Simulation summary

CeSn3 (space group Pm-3m, no. 221) was studied in r2SCAN, where its optical dielectric constant (real part, 633 nm) equals -15 and its imaginary permittivity ε″ at 633 nm equals 27.
Sr2NiSn6 (space group Amm2, no. 38) was studied in r2SCAN, where its optical dielectric constant (real part, 633 nm) equals -1.2 and its imaginary permittivity ε″ at 633 nm equals 16.
Within r2SCAN, LiAg2ZnCl6 (space group P1, no. 1) is found to have an optical dielectric constant (real part, 633 nm) of 3.3 and an imaginary permittivity ε″ at 633 nm of 2.0.
Within r2SCAN, Y2Pd4GaSi3 (space group P-4m2, no. 115) is found to have an optical dielectric constant (real part, 633 nm) of -4.2 and an imaginary permittivity ε″ at 633 nm of 12.
Within r2SCAN, Cu3Ag (space group C2/m, no. 12) is found to have an optical dielectric constant (real part, 633 nm) of -11 and an imaginary permittivity ε″ at 633 nm of 6.1.
Within r2SCAN, Ti4Mn3Ru (space group Pmmm, no. 47) is found to have an optical dielectric constant (real part, 633 nm) of 5.0 and an imaginary permittivity ε″ at 633 nm of 20.
NaPbBi (space group Cmc2_1, no. 36) was studied in r2SCAN+rVV10, where its optical dielectric constant (real part, 633 nm) equals 7.1 and its imaginary permittivity ε″ at 633 nm equals 25.
Within r2SCAN, VNi12Sn3 (space group P4/mmm) is found to have an optical dielectric constant (real part, 633 nm) of -11 and an imaginary permittivity ε″ at 633 nm of 26.
LaNiC (space group P-1, no. 2) was studied in r2SCAN, where its optical dielectric constant (real part, 633 nm) equals 5.1 and its imaginary permittivity ε″ at 633 nm equals 15.
Hf3Zn4Ga2 (space group C2/m, no. 12) was studied in r2SCAN, where its optical dielectric constant (real part, 633 nm) equals 5.0 and its imaginary permittivity ε″ at 633 nm equals 19.
Within r2SCAN, Mg3Pd (space group Cmcm, no. 63) is found to have an optical dielectric constant (real part, 633 nm) of -22 and an imaginary permittivity ε″ at 633 nm of 14.
TiZnGaAl (space group Pmmm, no. 47) was studied in r2SCAN, where its optical dielectric constant (real part, 633 nm) equals 10 and its imaginary permittivity ε″ at 633 nm equals 21.
Within r2SCAN+rVV10, NiZr2Te4 (space group Cm, no. 8) is found to have an optical dielectric constant (real part, 633 nm) of 7.4 and an imaginary permittivity ε″ at 633 nm of 12.
Within r2SCAN, Ni4PtZn5 (space group P4/mmm, no. 123) is found to have an optical dielectric constant (real part, 633 nm) of -7.9 and an imaginary permittivity ε″ at 633 nm of 14.
Y2Rh3PdGe4 (space group P-4m2) was studied in r2SCAN, where its optical dielectric constant (real part, 633 nm) equals -4.4 and its imaginary permittivity ε″ at 633 nm equals 13.
Ba2Ga2Sn3 (space group C2/m, no. 12) was studied in r2SCAN, where its optical dielectric constant (real part, 633 nm) equals 7.6 and its imaginary permittivity ε″ at 633 nm equals 25.
Within r2SCAN, CoNiP (space group F-43m, no. 216) is found to have an optical dielectric constant (real part, 633 nm) of -4.5 and an imaginary permittivity ε″ at 633 nm of 17.
Within r2SCAN, ThSe (space group Pm-3m, no. 221) is found to have an optical dielectric constant (real part, 633 nm) of -4.5 and an imaginary permittivity ε″ at 633 nm of 11.
Ba5Ag4Zn (space group P4/mmm, no. 123) was studied in r2SCAN, where its optical dielectric constant (real part, 633 nm) equals 1.5 and its imaginary permittivity ε″ at 633 nm equals 4.9.
Mg3TaPt4 (space group P4/mmm) was studied in r2SCAN, where its optical dielectric constant (real part, 633 nm) equals -10 and its imaginary permittivity ε″ at 633 nm equals 16.
Within r2SCAN, SnNbSe2 (space group P-6m2, no. 187) is found to have an optical dielectric constant (real part, 633 nm) of 1.1 and an imaginary permittivity ε″ at 633 nm of 11.
U3Fe2C5 (space group I4/mmm, no. 139) was studied in r2SCAN, where its optical dielectric constant (real part, 633 nm) equals 3.5 and its imaginary permittivity ε″ at 633 nm equals 19.
CaYIrAg (space group P4mm) was studied in r2SCAN, where its optical dielectric constant (real part, 633 nm) equals -7.2 and its imaginary permittivity ε″ at 633 nm equals 11.
Sr2Pd4CuSn3 (space group P-4m2, no. 115) was studied in r2SCAN, where its optical dielectric constant (real part, 633 nm) equals -7.8 and its imaginary permittivity ε″ at 633 nm equals 8.3.
SrAgZn2Al (space group Imm2, no. 44) was studied in r2SCAN, where its optical dielectric constant (real part, 633 nm) equals -13 and its imaginary permittivity ε″ at 633 nm equals 17.
La2Pd3Ge4Si (space group P-4m2, no. 115) was studied in r2SCAN, where its optical dielectric constant (real part, 633 nm) equals -1.6 and its imaginary permittivity ε″ at 633 nm equals 18.
Ca2CuGa3 (space group Cm) was studied in r2SCAN, where its optical dielectric constant (real part, 633 nm) equals 0.54 and its imaginary permittivity ε″ at 633 nm equals 23.
Ba2SnGe (space group P2_1/m, no. 11) was studied in r2SCAN, where its optical dielectric constant (real part, 633 nm) equals 10 and its imaginary permittivity ε″ at 633 nm equals 15.
La2NiSi3 (space group P6/mmm) was studied in r2SCAN, where its optical dielectric constant (real part, 633 nm) equals 6.2 and its imaginary permittivity ε″ at 633 nm equals 17.
Zr2CdIn (space group Cmmm, no. 65) was studied in r2SCAN, where its optical dielectric constant (real part, 633 nm) equals 2.3 and its imaginary permittivity ε″ at 633 nm equals 14.
BaLaNi2Ge4 (space group Amm2) was studied in r2SCAN, where its optical dielectric constant (real part, 633 nm) equals 3.0 and its imaginary permittivity ε″ at 633 nm equals 13.
ScZr2Ga9 (space group P4/mmm, no. 123) was studied in r2SCAN, where its optical dielectric constant (real part, 633 nm) equals -2.1 and its imaginary permittivity ε″ at 633 nm equals 21.